Formula	Case	Theory	Remark	Result
clean Ru(0001)	reaction Ru(chd)(CO)3 → C9H7O3Ru* + H* (by C-H scission; Ru(chd)(CO)3 = tricarbonyl(1,3-cyclohexadiene)ruthenium) at a full inhibitor layer of trimethoxy(propyl)silane (bound by Si(nPr)(OMe)3 → SiC6H15O3* + ½ H2; 1.9 per nm²), in-plane cell area 1.57 nm²	r2SCAN+rVV10	an unconfirmed saddle; the inhibitors move aside, over an unknown barrier	reacting C···H separation at the transition state 1.59 Å; reacting H···Ru separation at the transition state 1.72 Å; reacting C···Ru separation at the transition state 2.45 Å
clean W(110)	reaction Ru(tmm)(CO)3 → C7H5O3Ru* + H* (by C-H scission; Ru(tmm)(CO)3 = tricarbonyl(trimethylenemethane)ruthenium) at a full inhibitor layer of butanal (bound by butanal → C4H7O* + ½ H2; 4.0 per nm²), in-plane cell area 1.48 nm²	r2SCAN+rVV10	an unconfirmed saddle; the inhibitors move aside, over an unknown barrier	reacting C···H separation at the transition state 1.62 Å; reacting H···W separation at the transition state 1.77 Å; reacting C···W separation at the transition state 2.19 Å